First-principles data

BaAlInSe2Te2 (space group Ama2) by PBEsol+D3 (remark: doubtful: it includes the strain energy of another functional's geometry) => ΔH<sub>mix</sub> relative to BaAl<sub>2</sub>Se<sub>2</sub>Te<sub>2</sub> (Cccm) and BaIn<sub>2</sub>Se<sub>2</sub>Te<sub>2</sub> (Cccm) 3.656 meV/atom